Computed values

With transition-state theory on optB88-vdW//r2SCAN+rVV10, we obtain for the reaction [C4H9S]* + ZrCl4 → Cl* + [C4H9S]ZrCl3 at a full inhibitor layer of butanethiol (bound by BuSH → C4H9S* + ½ H2; 5.6 per nm²) on bare TiN(100) (1.78 nm² cell, gas at 10 Pa) (remark: not checked against measurements; from a constrained structure, not a true saddle; in the adsorbed product the ligand only bridges to the surface; other bonds change too; the reference layer relaxed to a lower form; the top may be a constrained point on the way into the layer; with estimated vibrations) a log10 of the net rate per site in s⁻¹, ignoring competing reactions (150 °C) of -30.5, a log10 of the net rate per site in s⁻¹, ignoring competing reactions (250 °C) of -24.9 and a log10 of the net rate per site in s⁻¹, ignoring competing reactions (350 °C) of -21.1.

With transition-state theory on rev-vdW-DF2//r2SCAN+rVV10, we obtain for the reaction HfCp(OMe)3 → Hf(C5H5)(OMe)2* + OMe* (HfCp(OMe)3 = (cyclopentadienyl)trimethoxohafnium) at a full inhibitor layer of acetylacetone (enol) (bound by Hacac → C5H7O2* + ½ H2; 2.7 per nm²) on bare Cu(111) (1.48 nm² cell, gas at 10 Pa) (remark: not checked against measurements; a product has no bond to the surface, and might desorb; an unconfirmed saddle; the inhibitors move aside, over an unknown barrier; with estimated vibrations) a log10 of the reverse rate constant in s⁻¹ (250 °C) of 5.6.

Calculations on the reaction O-H* + Ru(acac)2(CO)2 → O-Ru(acac)(CO)2* + Hacac (Ru(acac)2(CO)2 = bis(acetylacetonato)dicarbonylruthenium) at a full inhibitor layer of (dimethylamino)trimethylsilane (bound by SiMe3(NMe2) + H* → SiC3H9* + C2H7N; 2.8 per nm²), less one molecule per cell, on amorphous SiO2 with 4.1 OH per 100 Å² of surface (surface cell area 1.45 nm², p = 10 Pa) with transition-state theory on rev-vdW-DF2//r2SCAN+rVV10 (remark: not checked against measurements; crowded by its periodic images; from a constrained structure, not a true saddle; one patch of a glass that a learned potential made; the slab has a lower form; the top may be a constrained point on the way into the layer; with estimated vibrations) yield a Arrhenius activation energy of the reaction from the adsorbed state (250 °C) of 1.08 eV and a log10 of the rate constant of the reaction from the adsorbed state in s⁻¹ (250 °C) of 0.7.

Calculations on the reaction O-H* + Hf(OiPr)4 → O-Hf(OiPr)3* + iPrOH (Hf(OiPr)4 = tetraisopropoxohafnium) at a full inhibitor layer of aniline (bound by aniline + OH* → C6H6N* + H2O; 4.2 per nm²) on amorphous HfO2 with 6.7 OH per 100 Å² of surface (surface cell area 1.19 nm², p = 10 Pa) with transition-state theory on r2SCAN+rVV10 (remark: not checked against measurements; a surface atom is drawn up, over an unknown barrier; an unconfirmed saddle; crowded by its periodic images; one patch of a glass that a learned potential made; with estimated vibrations) yield a log10 of the prefactor of the reaction from the adsorbed state in s⁻¹ (250 °C) of 10.9 and a log10 of the rate constant of the reaction from the adsorbed state in s⁻¹ (250 °C) of -5.0.

Calculations on the reaction RuO4 → RuO3* + O* at a full inhibitor layer of 1-octanethiol (bound by OctSH → C8H17S* + ½ H2; 5.7 per nm²), less one molecule per cell, on bare Ru(0001) surface (surface cell area 1.57 nm², p = 10 Pa) with transition-state theory on r2SCAN+rVV10 (remark: not checked against measurements; from a constrained structure, not a true saddle; the reference layer relaxed to a lower form; with estimated vibrations) yield a log10 of the reverse rate constant in s⁻¹ (250 °C) of 11.2 and a log10 of the forward rate per site in s⁻¹, ignoring the reverse reaction (250 °C) of 4.3.

Calculations on the reaction ZrCp(NMe2)3 → C11H22N3Zr* + H* (by C-H scission; ZrCp(NMe2)3 = (cyclopentadienyl)tris(dimethylamido)zirconium) at a full inhibitor layer of (dimethylamino)trimethylsilane (bound by SiMe3(NMe2) → SiC5H14N* + ½ H2; 2.0 per nm²) on bare W(110) surface (surface cell area 1.48 nm², p = 10 Pa) with transition-state theory on r2SCAN+rVV10 (remark: not checked against measurements; a product has no bond to the surface, and might desorb; assumes that the H is carried off; with estimated vibrations) yield a log10 of the net rate per site in s⁻¹, ignoring competing reactions (150 °C) of -14.4, a log10 of the net rate per site in s⁻¹, ignoring competing reactions (250 °C) of -13.0 and a log10 of the net rate per site in s⁻¹, ignoring competing reactions (350 °C) of -12.0.